Calculated properties

Within LDA, the (11-20) surface of Al4AsSb3 (P3m1) (8.5 Å film) is found to have a conduction band minimum below the vacuum level of 3.84 eV. The (010) surface of Ag2SnTe3 (Fdd2) (20.3 Å film) was studied in HISS, where its conduction band minimum below the vacuum level equals 4.75 eV.